DFT results

formula & space group & system & functional & remark & ⁶⁷Zn Fermi contact parameter a [MHz] & axial component (A∥ − A_iso)/2 of the ⁶⁷Zn hyperfine tensor [MHz] \\
\hline
wurtzite ZnO & P63mc & Cu on Zn's site next to a vacancy of O, charge 0, spin 1/2, about Cs symmetry, nucleus: Zn with 3 O at 2.00 to 2.01 Å, 2.99 Å from the atom with the most spin & r2SCAN on HSE06 geometries & this charge is never the stable one; the isotropic part lacks core polarization & 18.8 & 1.27 \\